{"compound": "Hf3Rh2PdGaAl2", "space_group": "Amm2", "method": "DFT-PBEsol", "density of states within about 0.2 eV of the Fermi energy [states/eV per atom]": 0.483}
{"compound": "TaWS2Se2", "space_group": "Cm", "system": "sheet, 3 layers", "method": "r²SCAN+SOC", "density of states within about 0.2 eV of the Fermi energy [states/eV per atom]": 0.407}
{"compound": "ScGe", "space_group": "I41/amd", "system": "(101) surface, 7.6 Å film", "method": "DFT-r2SCAN", "density of states within about 0.2 eV of the Fermi energy [states/eV per atom]": 0.611}
{"compound": "Ta4Rh5In", "space_group": "P4/mmm", "method": "MS0", "density of states within about 0.2 eV of the Fermi energy [states/eV per atom]": 0.704}